Simulation summary

oxygen-deficient m-Hf₀.₅Zr₀.₅O₂, S.G. P21/c, 6.25% of the oxygen sublattice vacant without charge compensation, stress-free, one quasi-random Hf16Zr16O60 cell
functional: r2SCAN+rVV10
remark: not checked against measurements
average low-frequency dielectric constant at constant strain: 19.4
tr(ε_∞)/3: 5.77
smallest principal value of ε_r^S (static): 16.3
intermediate principal value of the clamped static dielectric tensor: 19.8
largest eigenvalue of the static dielectric tensor at fixed strain: 22.2

amorphous Ga-Zn-O with Ga:Zn = 1:5, O atom (neighbours Zn at 1.90 Å (which has 4 O), Zn at 1.91 Å (4 O), Zn at 1.93 Å (4 O); 2.64 Å from the defect) at interstitial H (charge -1; as H on metal; nearest metals Zn at 1.6 Å, Zn at 1.7 Å, Zn at 2.2 Å, Zn at 2.8 Å and Zn at 3.2 Å)
functional: LAK on r2SCAN geometries
remark: such values missed their lab check; a learned potential made the glass; usually not the lowest form at this charge; includes a lasting rearrangement of the glass
¹⁷O quadrupole coupling constant (C_Q): 4.33 MHz
η_Q: 0.56